* interstitial H near the interface of HfO2 on In-terminated InP(001), 0.1 Å into the amorphous HfO2 from interface 2, the lower cation-terminated (001) face of InP against HfO2, bonded to 1 O at charge +1, bonded to 1 O at charge -1: HISS (remark: one site in one model; includes a wider rearrangement of the stack; the H stays a proton, with its electrons on the stack's own atoms; the same calculation in HSE06 missed its lab check) (+1/-1) charge transition level above the VBM of InP 1.70 eV